DFT results

PBE+SOC run on Hf3ZrCN3 in Amm2, #38 finished: theoretical band gap = 0.0 eV
LDA run on (11-20) CoAgAs2 surface in P-3m1, #164, 5.7-Å-thick slab finished: theoretical band gap = 0.0 eV
LDA (VWN) run on Ni2AuSn, slab model of the (110) surface, thickness t ≈ 9 Å finished: theoretical band gap = 0.0 eV
HSE06@PBE run on (001) NaSb surface in P21/c, #14, 16.4-Å-thick slab finished: theoretical band gap = 1.2 eV; vs experiment: bulk NaSb (P21/c): band gap = 0.82 eV